DFT results

DFT-r2SCAN predicts that epsilon-Au3In has a highest phonon frequency of 149 cm-1, a mean phonon frequency of 75 cm-1, a Debye temperature of the mean phonon frequency of 145 K, a widest phonon gap of 0 cm-1, a zero point energy of 14.0 meV/atom and an isochoric specific heat at 298 K of 0.139 J/(g K). r²SCAN+rVV10 predicts that Sn2P2Se6 [P21/c, #14] has a highest phonon frequency of 477 cm-1, a mean phonon frequency of 165 cm-1, a Debye temperature of the mean phonon frequency of 317 K, a widest phonon gap of 122 cm-1, a zero point energy of 30.8 meV/atom and an isochoric specific heat at 298 K of 0.298 J/(g K). DFT-r2SCAN predicts that B-type Er2SiO5 has a highest phonon frequency of 1058 cm-1, a highest longitudinal phonon frequency at gamma of 1057 cm-1, a mean phonon frequency of 406 cm-1, a Debye temperature of the mean phonon frequency of 779 K, a widest phonon gap of 236 cm-1 and a zero point energy of 75.6 meV/atom. DFT-r2SCAN predicts that TaRhGe [F-43m, #216] has a highest phonon frequency of 281 cm-1, a highest longitudinal phonon frequency at gamma of 281 cm-1, a mean phonon frequency of 179 cm-1, a Debye temperature of the mean phonon frequency of 344 K, a widest phonon gap of 0 cm-1 and a zero point energy of 33.4 meV/atom. r²SCAN+rVV10 predicts that Sr5SnSe6 [C2/m, #12] has a highest phonon frequency of 202 cm-1, a highest longitudinal phonon frequency at gamma of 202 cm-1, a mean phonon frequency of 114 cm-1, a Debye temperature of the mean phonon frequency of 219 K, a widest phonon gap of 0 cm-1 and a zero point energy of 21.2 meV/atom. r²SCAN+U predicts that NaCaFeAmO6 [F-43m, #216] (remark: has imaginary modes; may be too low, without LO-TO splitting) has a highest phonon frequency of 723 cm-1. DFT-r2SCAN gives SrN [C2/m, #12] (remark: may be too low, without LO-TO splitting) a highest phonon frequency of 1486 cm-1. DFT-r2SCAN predicts that AgPd2(PO4)2 [Fddd, #70] (remark: may be too low, without LO-TO splitting) has a highest phonon frequency of 1052 cm-1. DFT-r2SCAN predicts that Lu2ZrO5 [Cmcm] has a highest phonon frequency of 775 cm-1, a highest longitudinal phonon frequency at gamma of 775 cm-1, a mean phonon frequency of 331 cm-1, a Debye temperature of the mean phonon frequency of 635 K, a widest phonon gap of 0 cm-1 and a zero point energy of 61.6 meV/atom. DFT-r2SCAN gives fluorite-type AuGa2 a highest phonon frequency of 182 cm-1, a mean phonon frequency of 118 cm-1, a Debye temperature of the mean phonon frequency of 227 K, a widest phonon gap of 8 cm-1, a zero point energy of 22.0 meV/atom and an isochoric specific heat at 298 K of 0.216 J/(g K). When it is measured, the Debye temperature is 196 K (fluorite). DFT-r2SCAN gives Ba2HfZrN4 [P4mm] a highest phonon frequency of 751 cm-1, a highest longitudinal phonon frequency at gamma of 746 cm-1, a mean phonon frequency of 287 cm-1, a Debye temperature of the mean phonon frequency of 551 K, a widest phonon gap of 0 cm-1 and a zero point energy of 53.4 meV/atom. DFT-r2SCAN gives CaBi2SnO8 [Cmmm, #65] (remark: may be too low, without LO-TO splitting) a highest phonon frequency of 719 cm-1. DFT-r2SCAN gives CuRhSiS4 [Imma, #74] a highest phonon frequency of 471 cm-1, a highest longitudinal phonon frequency at gamma of 471 cm-1, a mean phonon frequency of 274 cm-1, a Debye temperature of the mean phonon frequency of 526 K, a widest phonon gap of 0 cm-1 and a zero point energy of 51.0 meV/atom. DFT-r2SCAN predicts that brookite TiO2 has a highest phonon frequency of 872 cm-1, a highest longitudinal phonon frequency at gamma of 872 cm-1, a mean phonon frequency of 391 cm-1, a Debye temperature of the mean phonon frequency of 750 K, a widest phonon gap of 0 cm-1 and a zero point energy of 72.7 meV/atom. Experiment gives TiO2 (phase not stated) a Debye temperature of 778 K (calorimetric). DFT-r2SCAN predicts that Mg4B6O12Se [I-43m, #217] has a highest phonon frequency of 1163 cm-1, a highest longitudinal phonon frequency at gamma of 1145 cm-1, a mean phonon frequency of 585 cm-1, a Debye temperature of the mean phonon frequency of 1123 K, a widest phonon gap of 27 cm-1 and a zero point energy of 108.9 meV/atom. DFT-r2SCAN gives ZrOs [Pm-3m] a highest phonon frequency of 300 cm-1, a mean phonon frequency of 167 cm-1, a Debye temperature of the mean phonon frequency of 320 K, a widest phonon gap of 0 cm-1, a zero point energy of 31.0 meV/atom and an isochoric specific heat at 298 K of 0.167 J/(g K). DFT-r2SCAN gives InZrF5 [P21/c, #14] a highest phonon frequency of 621 cm-1, a mean phonon frequency of 245 cm-1, a Debye temperature of the mean phonon frequency of 470 K, a widest phonon gap of 23 cm-1, a zero point energy of 45.5 meV/atom and an isochoric specific heat at 298 K of 0.501 J/(g K). DFT-r2SCAN predicts that HgWO4 [C2/c, #15] has a highest phonon frequency of 957 cm-1, a highest longitudinal phonon frequency at gamma of 957 cm-1, a mean phonon frequency of 353 cm-1, a Debye temperature of the mean phonon frequency of 677 K, a widest phonon gap of 76 cm-1 and a zero point energy of 65.6 meV/atom. r²SCAN+rVV10 predicts that CuSO4 [P21/m] has a highest phonon frequency of 1299 cm-1, a highest longitudinal phonon frequency at gamma of 1299 cm-1, a mean phonon frequency of 477 cm-1, a Debye temperature of the mean phonon frequency of 914 K, a widest phonon gap of 196 cm-1 and a zero point energy of 88.6 meV/atom. DFT-r2SCAN predicts that HoAsS [Pnma, #62] (remark: may be too low, without LO-TO splitting) has a highest phonon frequency of 307 cm-1. DFT-r2SCAN predicts that MnPt4 [I4/m, #87] has a highest phonon frequency of 204 cm-1, a mean phonon frequency of 126 cm-1, a Debye temperature of the mean phonon frequency of 242 K, a widest phonon gap of 0 cm-1, a zero point energy of 23.5 meV/atom and an isochoric specific heat at 298 K of 0.144 J/(g K). DFT-r2SCAN gives Y6NiSi2S14 [P3, #143] a highest phonon frequency of 577 cm-1, a highest longitudinal phonon frequency at gamma of 575 cm-1, a mean phonon frequency of 228 cm-1, a Debye temperature of the mean phonon frequency of 438 K, a widest phonon gap of 96 cm-1 and a zero point energy of 42.5 meV/atom. r²SCAN+U gives double perovskite La2CoIrO6 (remark: may be too low, without LO-TO splitting) a highest phonon frequency of 652 cm-1. DFT-r2SCAN predicts that rock-salt NaF [Fm-3m, #225] has a highest phonon frequency of 420 cm-1, a highest longitudinal phonon frequency at gamma of 420 cm-1, a mean phonon frequency of 232 cm-1, a Debye temperature of the mean phonon frequency of 446 K, a widest phonon gap of 0 cm-1 and a zero point energy of 43.2 meV/atom. When it is measured, the zone-centre LO phonon is 418 cm⁻¹ (cubic) and the Debye temperature is 492 K (NaCl structure, from elastic constants, near 0 K). DFT-r2SCAN predicts that Cu2Sb [P4/nmm] has a highest phonon frequency of 208 cm-1, a mean phonon frequency of 124 cm-1, a Debye temperature of the mean phonon frequency of 238 K, a widest phonon gap of 0 cm-1, a zero point energy of 23.1 meV/atom and an isochoric specific heat at 298 K of 0.291 J/(g K). r²SCAN+U predicts that NiSi(BO3)2 [R-3] has a highest phonon frequency of 1432 cm-1, a highest longitudinal phonon frequency at gamma of 1432 cm-1, a mean phonon frequency of 609 cm-1, a Debye temperature of the mean phonon frequency of 1169 K, a widest phonon gap of 253 cm-1 and a zero point energy of 113.3 meV/atom. DFT-r2SCAN predicts that Sr2ZnO3 [C2/c, #15] has a highest phonon frequency of 668 cm-1, a highest longitudinal phonon frequency at gamma of 668 cm-1, a mean phonon frequency of 254 cm-1, a Debye temperature of the mean phonon frequency of 488 K, a widest phonon gap of 67 cm-1 and a zero point energy of 47.3 meV/atom. r²SCAN+rVV10 gives Hg5Te4Se [R3m] (remark: may be too low, without LO-TO splitting) a highest phonon frequency of 163 cm-1. DFT-r2SCAN predicts that C54 TiGe2 [Fddd] has a highest phonon frequency of 313 cm-1, a mean phonon frequency of 186 cm-1, a Debye temperature of the mean phonon frequency of 356 K, a widest phonon gap of 0 cm-1, a zero point energy of 34.5 meV/atom and an isochoric specific heat at 298 K of 0.360 J/(g K). DFT-r2SCAN predicts that BaO2 [Pnma, #62] has a highest phonon frequency of 932 cm-1, a mean phonon frequency of 256 cm-1, a Debye temperature of the mean phonon frequency of 492 K, a widest phonon gap of 555 cm-1, a zero point energy of 47.7 meV/atom and an isochoric specific heat at 298 K of 0.379 J/(g K). r²SCAN+U predicts that MgNi2O3 [P-3m1, #164] has a highest phonon frequency of 667 cm-1, a highest longitudinal phonon frequency at gamma of 654 cm-1, a mean phonon frequency of 351 cm-1, a Debye temperature of the mean phonon frequency of 673 K, a widest phonon gap of 0 cm-1 and a zero point energy of 65.3 meV/atom. DFT-r2SCAN gives Ag3CrO4F [P-43m] a highest phonon frequency of 922 cm-1, a highest longitudinal phonon frequency at gamma of 919 cm-1, a mean phonon frequency of 270 cm-1, a Debye temperature of the mean phonon frequency of 517 K, a widest phonon gap of 459 cm-1 and a zero point energy of 50.2 meV/atom.